HSE06 hybrid DFT run on orthorhombic Pd5Sn [Cmme], (1 1 0)-oriented surface, 9.1 Å slab finished: work function φ = 4.93 eV
MGGAC run on tetragonal Ti5Au2Al [I4/mmm] finished: near-Fermi-level density of states (DOS, window half-width ≈ 0.4 eV) = 0.946 states/eV per atom
r2SCAN meta-GGA run on tetragonal CaZn4Al2 [I4/mmm] finished: near-Fermi-level density of states (DOS, window half-width ≈ 0.4 eV) = 0.370 states/eV per atom
r2SCAN meta-GGA run on cubic BaBi3 [Pm-3m], (3 1 1)-oriented surface, 7.6 Å slab finished: work function φ = 3.51 eV